First-principles data

With r²SCAN, we obtain for cubic Rh7 W1 (No. 225) a formation enthalpy of -0.11 eV/atom.

With r²SCAN, we obtain for tetragonal Ni1 Ru1 Si2 Y1 (No. 119) a formation enthalpy of -0.91 eV/atom.

Calculations on monoclinic Li2 O3 Rh1 (No. 12) with r²SCAN yield a formation enthalpy of -1.60 eV/atom.

Calculations on hexagonal Cu72 Sb1 Si23 (No. 187) (NSP calculation) with r²SCAN yield a formation enthalpy of -0.04 eV/atom.

With r2SCANh, we obtain for rhombohedral Pt1 Si64 (No. 166) a formation enthalpy of 0.02 eV/atom.

Calculations on orthorhombic Co1 Cu1 Li2 O4 (No. 74) with r²SCAN yield a formation enthalpy of -1.51 eV/atom.

Calculations on InBi (F-43m) with r2SCAN+rVV10 yield a formation enthalpy of -0.04 eV/atom.

Calculations on Ni3S8 (R-3) with r2SCAN+rVV10 yield a formation enthalpy of -0.33 eV/atom.

Calculations on tetragonal Bi1 La1 Ni1 O1 (No. 129) with r²SCAN yield a formation enthalpy of -1.72 eV/atom.

Calculations on SrCoRuO5 (C2/c) with r2SCAN+U yield a formation enthalpy of -1.66 eV/atom.

Calculations on orthorhombic As2 K2 Sn1 (No. 72) with r2SCAN+rVV10 yield a formation enthalpy of -0.53 eV/atom.

With r2SCANh, we obtain for SrMg7Zn8Si16As32 (I-4) a formation enthalpy of -0.35 eV/atom.

With HSE, we obtain for orthorhombic Cu1 Na1 S3 Zr1 (No. 63) a formation enthalpy of -1.37 eV/atom.

With r²SCAN, we obtain for rhombohedral As1 B6 (No. 166) a formation enthalpy of -0.21 eV/atom.

With r²SCAN, we obtain for tetragonal Ho1 Ni4 Zn8 (No. 139) a formation enthalpy of -0.31 eV/atom.

With HSE, we obtain for rhombohedral In6 O12 Te1 (No. 148) a formation enthalpy of -1.51 eV/atom.

With r2SCAN+rVV10, we obtain for tetragonal Cu16 Mg7 Mn1 Sn8 Te32 (No. 121) a formation enthalpy of -0.34 eV/atom.

Calculations on La2Pt3Si (Pmm2) with r2SCAN+rVV10 yield a formation enthalpy of -1.17 eV/atom.

Calculations on Zr36Pb12SiO11 (P2/m) (no spin) with r²SCAN yield a formation enthalpy of -1.19 eV/atom.

Calculations on SrHfGeO5 (C2/c) with r²SCAN yield a formation enthalpy of -3.02 eV/atom.

With r2SCAN+rVV10, we obtain for monoclinic As2 S5 Tl4 (No. 8) a formation enthalpy of -0.33 eV/atom.

Calculations on tetragonal Cu4 S4 Ti1 (No. 121) with r2SCANh yield a formation enthalpy of -0.78 eV/atom.

With r²SCAN, we obtain for β-Au7Ga2 a formation enthalpy of -0.08 eV/atom.

Calculations on stannite Cu2CdSnTe4 with HSE yield a formation enthalpy of -0.35 eV/atom.

With r²SCAN, we obtain for orthorhombic Nb2 O7 Sr2 (No. 36) a formation enthalpy of -3.20 eV/atom.

With r²SCAN, we obtain for orthorhombic Rh2 Sc1 Sn2 (No. 59) a formation enthalpy of -0.77 eV/atom.

Calculations on tetragonal Ga1 Mn3 (No. 139) with r²SCAN yield a formation enthalpy of -0.16 eV/atom.

Calculations on orthorhombic Ba2 Cd1 Se3 (No. 62) with r²SCAN yield a formation enthalpy of -1.86 eV/atom.

With HSE06+D3, we obtain for 4H-SnS2 (P63mc) a formation enthalpy of -0.52 eV/atom. Experiment gives SnS2 (berndtite, P-3m1) a formation enthalpy of -40 kcal/mol.

With r²SCAN, we obtain for In8Al16N23 (P3m1) (no spin) a formation enthalpy of -0.98 eV/atom.

With r²SCAN, we obtain for orthorhombic Be3 Nb2 Si1 (No. 69) a formation enthalpy of -0.44 eV/atom.

With r2SCAN+rVV10, we obtain for Y2ZrN (Immm) a formation enthalpy of -0.95 eV/atom.